When Sr₆Ag₅Zn [Cmmm] is calculated with r²SCAN, the formation energy is -0.21 eV atom⁻¹. When BaAg₂Bi₂O₆ [C2/m] is calculated with r²SCAN, the volume-normalized absorption cross section of a small nanosphere in water (400–700 nm) is 5.9 μm²/μm³ and the volume-normalized absorption cross section of a small nanosphere in water (700–1350 nm) is 10 μm²/μm³. We ran r²SCAN+rVV10 on anti-Ruddlesden–Popper Ca₄Bi₂O and found that its dE_g/dP is -32.1 meV/GPa, its calculated band gap volume deformation potential is 1.64 eV, its calculated direct-gap volume deformation potential aV is 1.18 eV and its B is 51.1 GPa. We ran r²SCAN on YGaSi [P6₃/mmc] and found that its ε1 at 633 nm is -6.7 and its imaginary part of the dielectric function at 633 nm is 30. When AuSnBi₂ [P4/nmm] is calculated with r²SCAN+rVV10, the unscreened Drude plasma frequency ħω_p is 6.11 eV, the lowest bare plasma energy over all polarisations is 3.15 eV, the lowest plasmon energy is 10.89 eV, the plasmonic FOM (−Re ε/Im ε) at 633 nm is 0.63, the solar absorptance of an opaque sample is 28 % and the VLT (10 nm film) is 17 %. We ran r²SCAN shifted to the HSE06 gap on Ag₃MgF₇ [C2/m] and found that its calculated E_onset − Eg is 0.00 eV, its energy at which direct absorption first reaches 10 per micrometre is 1.63 eV, its 589 nm absorption coefficient due to k-conserving transitions is 0.00 per μm and its ideal solar cell efficiency η (thickness L = 0.5 μm, direct absorption) is 26.5 %. When CaGd₄ON₄ [I4/m] is calculated with HSE06, the calculated VBM–CBM gap is 0.74 eV. When ScZrGe [I4/mmm] is calculated with r²SCAN, the main component Vzz of the EFG tensor at Sc is -3.66 ×10²¹ V/m², the Sc-site field-gradient asymmetry parameter is 0.37, the unsigned quadrupole coupling constant (QCC) of Sc is 19.5 MHz, the maximum scandium nuclear quadrupole resonance (NQR) frequency is 4.12 MHz, the main component Vzz of the EFG tensor at Zr is -6.58 ×10²¹ V/m² and the Zr-site field-gradient asymmetry parameter is 0.00. Experiment gives CaB3O5(OH) (fabianite, P21/c) a density of 2.783 g/cm³. We ran r²SCAN on CaB₃O₅(OH) [Pna2₁] and found that its modulus of rigidity is 54.3 GPa, its Young's modulus is 139 GPa, its Poisson's ratio is 0.28, its density ρ is 2.74 g/cc, its B is 105 GPa and its universal anisotropic index is 0.13. We ran r²SCAN on ScMgGe [P-62m] and found that its main component Vzz of the EFG tensor at Sc is 0.71 ×10²¹ V/m², its Sc-site field-gradient asymmetry parameter is 0.16, its unsigned quadrupole coupling constant (QCC) of Sc is 3.80 MHz, its maximum scandium nuclear quadrupole resonance (NQR) frequency is 0.811 MHz, its main component Vzz of the EFG tensor at Mg is 0.48 ×10²¹ V/m² and its Mg-site field-gradient asymmetry parameter is 0.65. When Ta₃Nb₄ [I4/mmm] is calculated with r²SCAN, the density of states at the Fermi level is 1.30 per eV per atom. When Zr2VRh [P4/mmm] is calculated with r²SCAN, the interband part of Im ε(ω) at a photon energy of 3 eV is 15 and the interband part of Im ε(ω) at a photon energy of 5 eV is 13. We ran r²SCAN on Ti₂Si [P6₃/mmc] and found that its mean Bader charge on titanium atoms is 0.91 e and its mean Bader charge on silicon atoms is -1.81 e. When CaAcTcN4 [P21/m] is calculated with r²SCAN, the hole effective mass along the b axis is 0.77 m0, the hole effective mass mh* at 2° from [100] is 5.4 m0 and the hole effective mass at 2° from the c* axis is 26 m0. We ran r²SCAN on SrMnRuAs2 [I-4m2] and found that its mean Bader charge on strontium atoms is 1.42 e, its mean Bader charge on manganese atoms is 0.75 e, its mean Bader charge on ruthenium atoms is -0.32 e and its mean Bader charge on arsenic atoms is -0.93 e. When Zr₂Ni₆Rh [C2/m] is calculated with r²SCAN, the density of states at the Fermi level is 0.91 per eV per atom. When Sc₂Co₃Ir [R-3m] is calculated with r²SCAN, the unsigned quadrupole coupling constant (QCC) of Co is 42.0 MHz and the maximum cobalt nuclear quadrupole resonance (NQR) frequency is 8.26 MHz. We ran r²SCAN shifted to the HSE06 gap on BaZn₃Sn₄O₁₂ [Im-3] and found that its energy at which direct absorption first reaches 10 per micrometre is 4.30 eV, its 589 nm absorption coefficient due to k-conserving transitions is 0.00 per μm and its ideal solar cell efficiency η (thickness L = 0.5 μm, direct absorption) is 1.3 %. When SrMgInAl₂ [Imm2] is calculated with r²SCAN, the per-atom electron population of the occupied In(5s) states is 1.3, the In 5s-band center vs. EF (occupied states) is -6.09 eV, the per-atom electron population of the occupied In(5p) states is 2.9, the In 5p-band center vs. EF (occupied states) is -2.29 eV, the per-atom electron population of the occupied Al(3p) states is 2.7 and the Al 3p-band center vs. EF (occupied states) is -2.59 eV. We ran r²SCAN on Sc₅Bi₃S [P6₃/mcm] and found that its distance between the nearest scandium and sulfur atoms is 2.63 Å and its distance between the nearest scandium and bismuth atoms is 3.00 Å. We ran r²SCAN+U shifted to the HSE06 gap on Li2FeTiO4 [Cc] and found that its calculated E_onset − Eg is 0.71 eV, its energy at which direct absorption first reaches 10 per micrometre is 2.24 eV, its 589 nm absorption coefficient due to k-conserving transitions is 0.17 per μm and its ideal solar cell efficiency η (thickness L = 0.5 μm, direct absorption) is 12.3 %. We ran r²SCAN on Ti4GeSiN2 [P-6m2] and found that its density of states at the Fermi level is 0.41 per eV per atom. When Zr₆RuIr [I4/mmm] is calculated with r²SCAN, the density of states at the Fermi level is 0.79 per eV per atom. We ran r²SCAN+U on MnVAsO₆ [P-31c] and found that its modulus of rigidity is 63.3 GPa, its Young's modulus is 164 GPa, its Poisson's ratio is 0.30, its density ρ is 4.87 g/cc, its B is 124 GPa and its universal anisotropic index is 0.81.